Q: What does r²SCAN+rVV10 give for the (100) Ba2CaTeO6 surface in Fm-3m?
A: The surface energy is 1.36 J/m².

Q: What does r²SCAN+U give for the (031) surface of MnGeO4 in Pmn21 (remark: may be polar)?
A: The surface energy is 1.31 J/m².

Task: estimate the r²SCAN result for the (331) FeNi2Zn surface in Fm-3m.
Answer: surface energy 2.01 J/m²

Task: estimate the r²SCAN+rVV10 result for the (111) surface of Mg2BeB2C3 in Amm2.
Answer: surface energy 1.43 J/m²

Q: What does r²SCAN give for the (2-1-11) NaCaNdF6 surface in P3?
A: The surface energy is 0.82 J/m².

Q: What does r²SCAN give for the (113) Mo3Mn surface in P4/mmm (remark: perhaps lowered by a distortion)?
A: The surface energy is 2.82 J/m².

Q: What does r²SCAN give for the (20-21) surface of Au3Ga5Al in P3m1?
A: The surface energy is 0.92 J/m².

Q: What does PBEsol give for the (111) Mo2CrB2 surface in P4/mbm (spin-paired calculation)?
A: The surface energy is 3.66 J/m².

Q: What does r²SCAN give for the (22-1) surface of B4C in Cm (remark: may be polar)?
A: The surface energy is 3.40 J/m².

Task: estimate the r²SCAN result for the (001) orthorhombic perovskite SrZrO3 surface in Pnma.
Answer: surface energy 1.31 J/m²

Task: estimate the r²SCAN result for the (001) LiBeSc5V2N8 surface in P2/m.
Answer: surface energy 0.75 J/m²

Q: What does r²SCAN give for the (001) surface of LiSi2B in P42/nmc?
A: The surface energy is 1.56 J/m².